Simulation summary

Task: estimate the PBE result for LuAsTe in #63.
Answer: magnetic moment 0.0 μB per atom

Task: estimate the r²SCAN+rVV10 result for PdInCl7 in #21.
Answer: magnetic moment 0.0 μB per atom

Task: estimate the r2SCAN result for L12 La3In in Pm-3m (remark: the magnetic order is undecided).
Answer: magnetic moment 0.2 μB per atom

Q: What does r2SCAN give for CaBeF4 in #180?
A: The magnetic moment is 0.0 μB per atom.

Q: What does r²SCAN+rVV10 give for AgAl5S8 in #212?
A: The magnetic moment is 0.0 μB per atom.

Task: estimate the r2SCAN result for AcAlGe in #74.
Answer: magnetic moment 0.0 μB per atom

Q: What does r²SCAN+rVV10 give for CsIrPtGe3 in #156?
A: The magnetic moment is 0.0 μB per atom.

Q: What does r2SCAN give for CsAc2Ag5Au in #187?
A: The magnetic moment is 0.0 μB per atom.

Task: estimate the r²SCAN+rVV10 result for Zn(OH)2 in P-3m1.
Answer: magnetic moment 0.0 μB per atom

Q: What does PBEsol give for CaBe2Ge2-type NdNi2As2 (remark: 4f moments left out)?
A: The magnetic moment is 0.0 μB per atom.

Task: estimate the r²SCAN+U result for CuCr2O7 in #63.
Answer: magnetic moment 0.0 μB per atom

Task: estimate the r²SCAN+rVV10 result for Ra2ZnBi2 in #72.
Answer: magnetic moment 0.0 μB per atom

Task: estimate the r2SCAN result for Lu2Pt2Cu in #127.
Answer: magnetic moment 0.0 μB per atom

Q: What does PBE give for Th5Ge2S3 in #139?
A: The magnetic moment is 0.0 μB per atom.

Task: estimate the HSE06+D3 result for UO2F2 in #166.
Answer: magnetic moment 0.0 μB per atom

Q: What does r2SCAN give for CePa4 in #129?
A: The magnetic moment is 0.0 μB per atom.

Q: What does r2SCAN give for Pd5CdAs in #123?
A: The magnetic moment is 0.0 μB per atom.

Q: What does r2SCAN give for CsYMgSe3 in Cmcm?
A: The magnetic moment is 0.0 μB per atom.

Q: What does r2SCAN give for Al2V2Re2O15 in #155?
A: The magnetic moment is 0.0 μB per atom.

Q: What does r2SCAN give for Tl2PdF4 in #123?
A: The magnetic moment is 0.0 μB per atom.

Q: What does PBE give for Y3InN in #221?
A: The magnetic moment is 0.0 μB per atom.

Q: What does r2SCAN give for Zr2FeCo in #225?
A: The magnetic moment is 0.3 μB per atom.

Q: What does r²SCAN+U give for NaNi3O6 in #8 (remark: the magnetic order is undecided)?
A: The magnetic moment is 0.1 μB per atom.

Task: estimate the r2SCAN result for Ba3Ir2Ga in P63/mmc.
Answer: magnetic moment 0.0 μB per atom